DFT results

With r²SCAN ΔSCF on r²SCAN+rVV10 geometries, we obtain for a C atom (in C2H6N; bonded to 3 H and N; C-N 1.46 Å) of the adsorbed product of the step Hf(NMe2)4 → Hf(NMe2)3* + NMe2* on O-precovered Ru(0001) (0.25 ML, hcp sites, 2×2) (θ = 0.99 nm⁻²) (remark: its lab check passed, but had no case like this; the product may have lower forms) a C 1s BE (vs. EF, one-point calibration to experiment) of 285.32 eV. Calculations on N₂ adsorbed on the Mo(110) surface with detailed balance with unit sticking on rev-vdW-DF2 (remark: this method missed its lab check on binding energies) yield a log10 of the thermal desorption rate constant k_des in s⁻¹ at 200 °C of -0.6, a log10 of the thermal desorption rate constant k_des in s⁻¹ at 300 °C of 2.4 and a log10 of the thermal desorption rate constant k_des in s⁻¹ at 400 °C of 4.4. With ωB97M-V/SMD//B3LYP-D4 with no outer waters, we obtain for the aqueous [Ce(C₂O₄)(OH)(H₂O)₄] complex (distorted capped trigonal prismatic, doublet, ligand bound by 2 carboxyl O; ligand, in any protonation state: oxalate) (remark: a structure keeps a stray imaginary mode) a HOMO level of -8.291 eV, an E_LUMO (possibly a diffuse state) of 0.395 eV, a continuum solvation free energy ΔG_solv of -425.6 kJ/mol and a dipole moment of 33.25 D. Calculations on the MoO₂I₂···CH₃ pre-reaction complex for gas-phase abstraction leading to MoO₂I + CH₃I (in the doublet electronic state) with PW6B95-D3(BJ)//ωB97X-D3(BJ) (remark: not checked against measurements) yield a H − H(separated reactants) at 298 K of -2.3 kJ/mol. Calculations on the gas-phase dissociative electron attachment e⁻ + Hmmp → CH3OCH2C(CH3)2 + OH⁻ (parent molecule: 1-methoxy-2-methyl-2-propanol) with PBE0-D3(BJ)//ωB97X-D3(BJ) (remark: not checked against measurements) yield an Eth (thermochemical, 0 K) of 2.34 eV. Calculations on wurtzite GaN alloyed with Li and Nb at 8.33% and 8.33% of the cation sites, respectively (σ = 0, monodomain, single SQS configuration, Ga₄₀Li₄Nb₄N₄₈) with r²SCAN (remark: not checked against measurements) yield a piezoelectric tensor component e33 of 0.74 C/m2, a piezoelectric tensor component e31 of -0.41 C/m2, a piezoelectric tensor component e15 of -0.20 C/m2 and a thin-film piezoelectric stress constant e31,f (clamped) of -0.64 C/m2. With transition-state theory on optB88-vdW//r²SCAN+rVV10, we obtain for the reaction MoOF4 → MoOF4* (in which the surface's Si-H bond parts) on Si(100)-(2×1), with one H on each dimer atom (1.18 nm² cell, gas at 10 Pa) (remark: r2SCAN+rVV10 missed its lab check on sticking probabilities; a higher saddle may lie on the way; a spin crossing wasn't calculated; an electron probably moves on adsorption; its electronic state is in doubt; other bonds change too; the path was followed in a higher electronic state; with estimated vibrations) a log10(r_net / s⁻¹) per site at 150 °C, competing reactions neglected of -8.7, a log10(r_net / s⁻¹) per site at 250 °C, competing reactions neglected of -7.0, a log10(r_net / s⁻¹) per site at 350 °C, competing reactions neglected of -6.4 and a log10(r_net / s⁻¹) per site at 450 °C, competing reactions neglected of -7.1. Calculations on a free-standing (001) film of 6 cation layers cut from polar orthorhombic (Pca21) HfO2 (polar axis c, with 1 × (F⁻ added on the positive face and O replaced by F on the negative face) per 26 Å² cell) with HSE06 on r²SCAN+rVV10 geometries (remark: not checked against measurements; rough, as the bare film leaves this phase) yield a total-energy change from the pristine slab per charge pair introduced at the surfaces, with HF as reactant and H₂O as product (negative = exothermic) of -0.984 eV. Calculations on a surface Cu atom (bonded to 9 Cu, and to Cl of the adsorbate; level with the adsorbate-free surface's top heavy atom; one of 4 alike) beside intact adsorbed MoCl5 on adsorbate-free Cu(111) (θ = 1.14 nm⁻²) with r²SCAN ΔSCF on r²SCAN+rVV10 geometries (remark: its lab check passed, but had no case like this) yield an initial-state contribution to the Cu 2p3/2 core-level shift relative to the substrate peak of -0.35 eV. Calculations on a single F-for-O substitution in a low-density model of amorphous InGaZnO₄ at 5.53 g/cm³ (EF at the CBM, chemical potentials referenced to ½F₂ and ½O₂) with HSE06 (relaxed in HSE06) (remark: a learned potential made the glass; not checked against measurements; some of its traps are shallow in r2SCAN, and may ionise in a larger cell) yield a standard deviation of the defect formation energy across sites (q = -1) of 0.50 eV. Calculations on a Hf antisite on the Si site (Hf_Si) in Hf₂Si (space group I4/mcm, #140) with PBEsol + dilute-defect thermodynamics (remark: not checked against measurements) yield an effective defect formation energy in the stoichiometric compound at low temperature of 3.48 eV. With r²SCAN ΔSCF on r²SCAN+rVV10 geometries, we obtain for a Cl atom (bonded to Al; one of 5 alike) of intact adsorbed Al2Cl6 on α-cristobalite SiO2(101) with 4.9 single silanols per nm² (coverage 0.61 per nm²) (remark: not checked against measurements; partly dissociated, with a bond stretched by over 18%; at best metastable, as a reacted form is lower) a Cl 2p3/2 binding energy shift relative to Cl bonded to Al in gas-phase Al₂Cl₆ of -0.93 eV, an initial-state contribution to the Cl 2p3/2 core-level shift relative to Cl bonded to Al in gas-phase Al₂Cl₆ of -0.37 eV and a final-state contribution to the Cl 2p3/2 core-level shift relative to Cl bonded to Al in gas-phase Al₂Cl₆ of -0.56 eV.